Simulation summary

## clean Pd(111), surface Pd atom (bonded to H and 9 Pd, and to Si of the adsorbate; 0.1 Å above the adsorbate-free surface's top heavy atom; one of 2 alike) beside the adsorbed product of the step SiH4 → SiH3* + H*, coverage = 0.95/nm2
r2SCAN on r2SCAN+rVV10 geometries results
remark: the product may have lower forms
Bader charge on Pd in the ground state: -0.15 e
Bader charge on core-ionised Pd, counting the hole's positive charge: 0.09 e